{"formula": "MnVAsSb", "sg": "#156", "case": "at 4 GPa", "xc": "PET-OMat-S (machine-learned potential)", "atomic volume [Å^3/atom]": 17.3}